DFT results

## the reaction N2H4* → 2 NH2* on Mo(321) precovered with 6.3 I per nm², 1.11 nm² cell
rev-vdW-DF2 results
remark: not checked against measurements
reaction energy (each species adsorbed separately): -2.70 eV

## reaction Si(CH3)2(N(C(CH3)(NCH(CH3)2))(CH(CH3)2))* → Si(CH3)(N(C(CH3)(NCH(CH3)2))(CH(CH3)2))* + CH3* on Co(0001)
rev-vdW-DF2 results
remark: not checked against measurements
reaction energy (each species adsorbed separately): -0.27 eV

## surface reaction Al(N(CH3)2)Cl(ads) → AlCl(ads) + N(CH3)2(ads) on aluminum-terminated NiAl(100)
rev-vdW-DF2 results
remark: this method puts whole depositions too far uphill
reaction energy (each species adsorbed separately): -0.14 eV

## amorphous SrTiO3, reaction Sr-O + H2 → Sr-H + H-O of one molecule with one Sr-O bond, lowest found in a search over such bonds
r2SCAN on r2SCAN+rVV10 geometries results
remark: the same calculation in r2SCAN+rVV10 missed its lab check on reaction energies; a learned potential made the glass; the search is unsure in glasses with a metal; reducing the cations instead may be far more favourable; the attacked bond doesn't fully break
reaction energy (from the free gas and the empty glass, negative if favourable): 0.21 eV